Simulation summary

zirconium vanadium oxide ZrVO₄ in P2/c / vdW-DF-cx / largest atomic spin magnetic moment: 0.926 Bohr magnetons
β-LiFePO₄, point defect V_O⁰ (3-fold site), 28-atom cell / HSE / calculated largest energy gap near the Fermi level: 3.159 eV / calculated E_LUMO − E_HOMO: 3.159 eV / net spin magnetisation per cell: 16 Bohr magnetons / largest atomic spin magnetic moment: 3.627 Bohr magnetons
IrAgCu6 in P4/mmm, neutral Cu-on-Ir antisite, 32-atom cell / TM / electronic density of states near the Fermi level (within about 0.4 eV): 0.503 states/eV per atom
Ca4RhAg3 in R-3m, (10-10) surface, 4.4 Å film / GGA-PBEsol / specific surface energy: 0.75 J/m^2
MgHg2Te3 in P3m1, Se substituting for Te (site 3 of 6), 1 in 18 / HSE / calculated largest energy gap near the Fermi level: 0.403 eV / calculated E_LUMO − E_HOMO: 0.403 eV
Cd2 Po1 S1 in I4̄2d, (110) surface plane, 6.7 Å film / HSEsol / calculated energy gap: 1.91 eV
Mo2 S3 Te3 W1 in Cm / optPBE-vdW (remark: doubtful) / electron band mass: 0.56 m0
intermetallic TiTaWAl in F4̄3m / GGA-PBEsol (remark: doubtful) / electronic density of states near the Fermi level (within about 0.2 eV): 0.354 states/eV per atom
Ag2 Ba2 S2 Se1 in C2/m, (001) surface plane, 11.9 Å film / r2SCAN+SOC (remark: doubtful: it includes the strain energy of another functional's geometry) / specific surface energy: 0.33 J/m^2
hafnium zirconium titanium nitride HfZr₂TiN₄ in P3m1, (112̄0) surface plane, 4.6 Å film / MS1 / electronic density of states near the Fermi level (within about 0.2 eV): 0.621 states/eV per atom
intermetallic Fe₂Co₅RuGa₈ in I4/mmm / GGA-PBEsol / total magnetic moment per atom: 0.03 Bohr magnetons per atom
intermetallic ScPt₁₂Sn₃ in P4/mmm, point defect V_Sn⁰ (site 2 of 2), 32-atom cell, from the pure elements / r²SCAN / formation energy: 2.42 eV